DFT results

## bare W(110) surface, one impact of a neutral 50 eV Ar atom, incidence angle 75° from the surface normal, impact parameters 1.83 and 1.43 Å to two top-layer W atoms, slab at 0 K
r²SCAN molecular dynamics results
remark: one trajectory, not a mean
Ar projectile depth at deepest penetration (from the topmost host atom, positive downward): -1.79 angstrom
projectile–W distance of closest approach: 2.03 angstrom
max. recoil energy (target W atoms): 0.29 eV

## amorphous HfO2 with 6.7 OH per nm², one impact of a neutral 25 eV Ar atom, impacting along the normal, with in-plane distances of 1.81 Å from H (0.8 Å below the surface top) and 1.95 Å from O (1.2 Å below the surface top), at 0 K
r²SCAN molecular dynamics results
remark: one trajectory, not a mean; a learned potential made the glass
Ar projectile depth at deepest penetration (from the topmost host atom, positive downward): 3.13 angstrom
projectile–H distance of closest approach: 2.03 angstrom
projectile–Hf distance of closest approach: 1.87 angstrom
projectile–O distance of closest approach: 1.82 angstrom

## NH2- and NH-containing a-Si3N4 in a rearranged atomic configuration, one impact of a neutral 50 eV Ar atom, incidence at 55° to the normal, projectile path 1.34 Å from H 2.4 Å under the surface top and 1.36 Å from N 3.0 Å under the surface top, 0 K slab
RPBE molecular dynamics results
remark: not checked against measurements; one trajectory, not a mean; a learned potential made the glass
Ar projectile depth at deepest penetration (from the topmost host atom, positive downward): 2.09 angstrom
E_recoil,max (slab atoms): 6.88 eV

## Si(111), with one H on each top Si atom, after 5.2 exchanges per nm² of H for Cl, one impact of a neutral 25 eV Ar atom, incident along the normal, on a line that passes 1.16 Å from Cl 2.0 Å above the top and 1.16 Å from Si 0.1 Å below the top, slab at 0 K
r²SCAN molecular dynamics results
remark: one trajectory, not a mean
Ar projectile depth at deepest penetration (from the topmost host atom, positive downward): -0.92 angstrom
projectile–Cl distance of closest approach: 1.80 angstrom
projectile–H distance of closest approach: 2.29 angstrom
projectile–Si distance of closest approach: 2.07 angstrom
max. recoil energy (target Si atoms): 2.00 eV
max. recoil energy (target Cl atoms): 8.05 eV